formula; space group; method; ρ [g/cm^3]; formation energy ΔE_cp relative to the most competing phases [meV/atom]; E_coh [eV per atom]; density of states at the Fermi level [per eV per atom]
TlNb12Te16; P-3; r²SCAN+rVV10; 7.63; -1; 4.82; 0.41